DFT results

Task: estimate the DFT-PBE result for rhombohedral BiAlO3 (R3c) (with the lattice vectors of BiFeO3).
Answer: average distance from each atom to its closest neighbor 1.978 Å and mean bond length between the Al site and its 6 nearest neighbours 2.019 Å

Task: estimate the DFT-PBEsol result for an isolated sheet of SnO (uniaxial ε = +1% along the shortest lattice translation).
Answer: average distance from each atom to its closest neighbor 2.222 Å, thickness between the outermost atoms 2.356 Å, shortest bond length from O to its first coordination sphere 2.222 Å, maximum first-shell O–neighbour separation r_max 2.232 Å and transverse in-plane strain ε_trans -1.090 %

Q: What does DFT-PBEsol give for trigonal ordered Ge0.75Sn0.25 (P-3m1) (+1.6% biaxial strain parallel to (0001), zero out-of-plane strain)?
A: The average distance from each atom to its closest neighbor is 2.520 Å, the shortest bond length from Sn to its first coordination sphere is 2.618 Å and the maximum first-shell Sn–neighbour separation r_max is 2.828 Å.

Task: estimate the DFT-PBEsol result for tetragonal Gd2SiCrO8 (I-4) (with the lattice vectors of Gd2SiMoO8).
Answer: average distance from each atom to its closest neighbor 1.785 Å and mean bond length between the Cr site and its 4 nearest neighbours 1.660 Å

Q: What does PBE+D3(BJ) give for trigonal NbSeTe (P3m1) (-3.6% biaxial strain parallel to (0001), zero out-of-plane strain)?
A: The average distance from each atom to its closest neighbor is 2.649 Å, the shortest bond length from Se to its first coordination sphere is 2.572 Å and the maximum first-shell Se–neighbour separation r_max is 2.591 Å.

Q: What does DFT (r2SCAN) give for WS3 (Pm-3m) (+2.4% biaxial strain in the (111) plane, other dimensions held)?
A: The average distance from each atom to its closest neighbor is 2.371 Å, the shortest bond length from W to its first coordination sphere is 2.371 Å and the maximum first-shell W–neighbour separation r_max is 2.371 Å.

Task: estimate the DFT (LDA) result for tetragonal SrPbSnTiO6 (I-4) (+1.5% biaxial strain parallel to (100), zero out-of-plane strain).
Answer: average distance from each atom to its closest neighbor 2.090 Å, shortest bond length from O to its first coordination sphere 1.950 Å and maximum first-shell O–neighbour separation r_max 2.080 Å

Task: estimate the DFT-PBEsol result for rhombohedral InGaS3 (R32) (+1.6% biaxial strain parallel to (0001), zero out-of-plane strain).
Answer: average distance from each atom to its closest neighbor 2.505 Å, shortest bond length from Ga to its first coordination sphere 2.454 Å and maximum first-shell Ga–neighbour separation r_max 2.551 Å

Task: estimate the DFT-PBEsol result for cubic MgSc (Pm-3m) (with the lattice vectors of MgEr).
Answer: average distance from each atom to its closest neighbor 3.289 Å and mean bond length between the Sc site and its 8 nearest neighbours 3.289 Å

Q: What does r2SCAN+D3(BJ) give for monoclinic InSb3Te6 (Cm) (+3.6% [001]/[010] shear strain)?
A: The average distance from each atom to its closest neighbor is 2.968 Å, the shortest bond length from Sb to its first coordination sphere is 2.914 Å and the maximum first-shell Sb–neighbour separation r_max is 3.221 Å.

Task: estimate the DFT-PBEsol result for rhombohedral ZnSnBi2 (R3m) (+3% [11-20]/[0001] shear strain).
Answer: average distance from each atom to its closest neighbor 2.772 Å, shortest bond length from Zn to its first coordination sphere 2.675 Å and maximum first-shell Zn–neighbour separation r_max 2.832 Å

Task: estimate the DFT-PBE result for rhombohedral ordered GeS0.4Se0.6 (R-3m) (with the lattice vectors of Sn5S2Se3).
Answer: average distance from each atom to its closest neighbor 2.979 Å and mean bond length between the Ge site and its 6 nearest neighbours 2.987 Å

Task: estimate the DFT-PBE result for tetragonal ordered AlP0.5Sb0.5 (P-4m2) (+2.4% [100] uniaxial strain, lateral dimensions fixed).
Answer: average distance from each atom to its closest neighbor 2.510 Å, shortest bond length from Al to its first coordination sphere 2.456 Å and maximum first-shell Al–neighbour separation r_max 2.661 Å

Q: What does DFT-PBE give for trigonal CuNiSn2 (P-3m1) (with the lattice vectors of AgNiSn2)?
A: The average distance from each atom to its closest neighbor is 2.713 Å and the mean bond length between the Cu site and its 8 nearest neighbours is 2.802 Å.

Task: estimate the DFT-PBEsol result for an isolated sheet of CrFeBr6 (isotropic in-plane strain of +0.8%) (remark: not the ground state).
Answer: average distance from each atom to its closest neighbor 2.487 Å, thickness between the outermost atoms 2.869 Å, shortest bond length from Fe to its first coordination sphere 2.529 Å and maximum first-shell Fe–neighbour separation r_max 2.529 Å

Task: estimate the DFT-PBEsol result for PbSc2ZrO6 (I-42m) (on the lattice of PbAl2ZrO6).
Answer: average distance from each atom to its closest neighbor 1.997 Å and mean bond length between the Sc site and its 6 nearest neighbours 1.943 Å

Task: estimate the r2SCAN+D3(BJ) result for MoReS4 (C2/m) (+2% uniaxial strain along [001], other dimensions held).
Answer: average distance from each atom to its closest neighbor 2.385 Å, shortest bond length from S to its first coordination sphere 2.371 Å and maximum first-shell S–neighbour separation r_max 2.466 Å

Q: What does DFT-PBE give for monoclinic GeSi2O6 (C2) (+3% [100] uniaxial strain, lateral dimensions fixed)?
A: The average distance from each atom to its closest neighbor is 1.646 Å, the shortest bond length from Ge to its first coordination sphere is 1.757 Å and the maximum first-shell Ge–neighbour separation r_max is 1.758 Å.

Q: What does DFT (r2SCAN) give for MgTiS3 (P1) (+0.75% shear strain between [100] and [010])?
A: The average distance from each atom to its closest neighbor is 2.371 Å, the shortest bond length from Mg to its first coordination sphere is 2.456 Å and the maximum first-shell Mg–neighbour separation r_max is 2.658 Å.

Q: What does DFT-PBEsol give for BiSc2GaN4 (C2/m) (on the lattice of YSc2GaN4)?
A: The average distance from each atom to its closest neighbor is 2.181 Å and the mean bond length between the Bi site and its 6 nearest neighbours is 2.409 Å.

Task: estimate the r2SCAN+D3(BJ) result for tetragonal K2CdF2Br2 (P4/mmm) (with the lattice vectors of K2CdF2I2).
Answer: average distance from each atom to its closest neighbor 2.600 Å and Br-site bond distance averaged over the first neighbor shell 2.663 Å

Task: estimate the DFT-PBEsol result for monoclinic ZrSiO4 (P2_1/c) (with the lattice vectors of GeSiO4).
Answer: average distance from each atom to its closest neighbor 1.714 Å and mean bond length between the Zr site and its 6 nearest neighbours 2.030 Å

Q: What does DFT-PBE give for an isolated sheet of NbWTe4 (isotropic in-plane strain of +1.5%)?
A: The average distance from each atom to its closest neighbor is 2.763 Å, the thickness between the outermost atoms is 3.771 Å, the shortest bond length from Te to its first coordination sphere is 2.740 Å and the maximum first-shell Te–neighbour separation r_max is 2.841 Å.

Q: What does rev-vdW-DF2 give for monoclinic Cd2Si2Sb3I3 (Cm) (with the lattice vectors of Cd2Si2As3I3)?
A: The average distance from each atom to its closest neighbor is 2.807 Å and the Sb-site bond distance averaged over the first neighbor shell is 2.808 Å.

Q: What does DFT (LDA) give for a sheet of Al2TeI2?
A: The average distance from each atom to its closest neighbor is 2.875 Å, the thickness between the outermost atoms is 6.686 Å, the a is 4.065 Å and the mean bond length between the Al site and its 6 nearest neighbours is 2.882 Å.

Q: What does DFT-PBE give for monoclinic Mn2FeO3 (P2/m) (-2.25% biaxial strain parallel to (001), zero out-of-plane strain)?
A: The average distance from each atom to its closest neighbor is 2.145 Å, the shortest bond length from Mn to its first coordination sphere is 2.120 Å and the maximum first-shell Mn–neighbour separation r_max is 2.178 Å.

Q: What does DFT (r2SCAN) give for orthorhombic SrCaTi2O6 (Cmmm) (+2% biaxial strain parallel to (001), zero out-of-plane strain)?
A: The average distance from each atom to its closest neighbor is 2.093 Å, the shortest bond length from O to its first coordination sphere is 1.955 Å and the maximum first-shell O–neighbour separation r_max is 1.995 Å.

Task: estimate the DFT (LDA) result for tetragonal CrN (I4/mmm) (+2.4% biaxial strain parallel to (001), zero out-of-plane strain).
Answer: average distance from each atom to its closest neighbor 2.005 Å, shortest bond length from N to its first coordination sphere 2.005 Å and maximum first-shell N–neighbour separation r_max 2.059 Å

Task: estimate the DFT (r2SCAN) result for InF3 (Fm-3m) (on the lattice of BiF3).
Answer: average distance from each atom to its closest neighbor 2.472 Å and mean bond length between the In site and its 8 nearest neighbours 2.472 Å

Q: What does DFT (LDA) give for Ba2ZrTiO6 (Amm2) (+2.25% shear strain between [010] and [100])?
A: The average distance from each atom to its closest neighbor is 2.109 Å, the shortest bond length from O to its first coordination sphere is 1.849 Å and the maximum first-shell O–neighbour separation r_max is 2.102 Å.

Q: What does DFT-PBE give for TiNbCN (R3m) (+1.12% shear strain between [1-100] and [0001])?
A: The average distance from each atom to its closest neighbor is 2.157 Å, the shortest bond length from Nb to its first coordination sphere is 2.189 Å and the maximum first-shell Nb–neighbour separation r_max is 2.242 Å.

Q: What does rev-vdW-DF2 give for trigonal Ta2W2Se5Te3 (P3m1) (+4.5% biaxial strain parallel to (0001), zero out-of-plane strain)?
A: The average distance from each atom to its closest neighbor is 2.663 Å, the shortest bond length from Se to its first coordination sphere is 2.607 Å and the maximum first-shell Se–neighbour separation r_max is 2.652 Å.